Calculated properties

HSE06 hybrid DFT run on TaNb7AsP7 [No. 3], neutral Ta on the Nb site (site 1 of 5), 32-atom cell finished: DOS within ~0.4 eV of EF = 0.148 states/eV per atom
SOGGA run on Nb3Mo3CoAl [No. 146], Au at the Co position, 1 in 4 finished: DOS within ~0.4 eV of EF = 1.067 states/eV per atom, electron spin polarization in an energy window around EF = 0.16 %, net spin magnetization integrated over the cell = 5.634 μ_B, highest spin moment of any atom = 1.088 μ_B
DFT (PBEsol) run on Ba2Cd2Sb3 [No. 12], neutral Cd vacancy (site 2 of 2), 28-atom cell (remark: doubtful: it relaxed to a cell whose proportions differ from the given one's by over 8%) finished: DOS within ~0.4 eV of EF = 0.397 states/eV per atom
DFT (PBEsol) run on IrCuIn4 [No. 69], neutral Ir vacancy, 24-atom cell finished: DOS within ~0.4 eV of EF = 0.476 states/eV per atom
r2SCAN+D3(BJ) run on HfSnTe4 [No. 156] finished: DOS within ~0.4 eV of EF = 0.271 states/eV per atom
DFT (PBEsol) run on cubic perovskite BaNbO3 [No. 221], Mn at the Nb position, 25% Mn finished: DOS within ~0.4 eV of EF = 0.282 states/eV per atom, electron spin polarization in an energy window around EF = 4.42 %, net spin magnetization integrated over the cell = 3.528 μ_B, highest spin moment of any atom = 3.870 μ_B
DFT (PBEsol) run on Sn2Si6C7Ge [No. 8], neutral C vacancy (site 4 of 7), 32-atom cell finished: DOS within ~0.4 eV of EF = 0.125 states/eV per atom
DFT (PBEsol) run on Cs2NbCl4I2 [I4/mmm] finished: DOS within ~0.4 eV of EF = 0.787 states/eV per atom
optB88-vdW run on Ru2B3 [No. 194], Se at the B position (6-fold site), 1 in 24 finished: DOS within ~0.4 eV of EF = 0.323 states/eV per atom
HSE06 hybrid DFT run on BaLaSi2 [No. 11], Sr at the Ba position, 1 in 8 finished: DOS within ~0.4 eV of EF = 0.545 states/eV per atom
r2SCAN+SOC run on Ta3GeN [No. 63], neutral Ta vacancy (17-fold site), 30-atom cell finished: DOS within ~0.4 eV of EF = 0.434 states/eV per atom
r2SCAN+SOC run on Mg2TiSn [No. 123], neutral Ti on the Mg site, 32-atom cell finished: DOS within ~0.4 eV of EF = 0.638 states/eV per atom
r2SCAN meta-GGA run on Mg3Y3PtCuZn [P3], neutral Y-on-Mg antisite, 27-atom cell finished: DOS within ~0.4 eV of EF = 0.727 states/eV per atom
vdW-DF-cx run on CuAgBiO4 [No. 2] finished: DOS within ~0.4 eV of EF = 0.474 states/eV per atom, highest spin moment of any atom = 0.001 μ_B
r2SCAN meta-GGA run on TiHf2NbO8 [P1] finished: DOS within ~0.4 eV of EF = 0.249 states/eV per atom, electron spin polarization in an energy window around EF = 79.78 %, highest spin moment of any atom = 0.510 μ_B
r2SCAN+rVV10 run on ScNiGa [No. 74] finished: DOS within ~0.4 eV of EF = 0.632 states/eV per atom
r2SCAN+SOC run on Hf3Zr5N8 [No. 2], neutral Zr vacancy (site 2 of 3), 32-atom cell finished: DOS within ~0.4 eV of EF = 0.272 states/eV per atom
r2SCAN meta-GGA run on Sr3Ag2Zn2P4 [No. 164], neutral Ag vacancy, 33-atom cell finished: DOS within ~0.4 eV of EF = 0.093 states/eV per atom
HSE06 hybrid DFT run on L12 Pt3Sn [No. 221], Al at the Pt position, 1 in 24 finished: DOS within ~0.4 eV of EF = 0.248 states/eV per atom
DFT (PBEsol) run on La4GaSn3 [No. 25], Zn at the Sn position (site 2 of 3), 1 in 12 finished: DOS within ~0.4 eV of EF = 0.943 states/eV per atom
HSE06 hybrid DFT run on VNb2TaC4 [No. 166], B at the C position (next to 3 Nb and 3 Ta), 1 in 16 finished: DOS within ~0.4 eV of EF = 0.294 states/eV per atom
DFT (PBEsol) run on Sr2Pt3Ga4Sn [No. 115] finished: DOS within ~0.4 eV of EF = 0.459 states/eV per atom
r2SCAN+SOC run on Sc4Sb3Se [No. 65], neutral native Sc interstitial, 32-atom cell finished: DOS within ~0.4 eV of EF = 0.405 states/eV per atom
vdW-DF2 run on CuTi2Sb3 [No. 115], As at the Sb position (5-fold site), 1 in 12 finished: DOS within ~0.4 eV of EF = 0.717 states/eV per atom